Simulation summary

[PBEsol] intermetallic PdPtSn2 in P-3m1, No. 164: formation energy = -0.6 eV/atom
[MACE-MPA-0 (machine-learned potential)] TiNbCAs in P4/mmm, No. 123: formation energy = -0.2 eV/atom
[LAK] SnSi3 in P3m1: formation energy = 0.2 eV/atom
[PBEsol] rubidium silver bromide RbAg3Br4 in Pm-3m, No. 221: formation energy = -0.6 eV/atom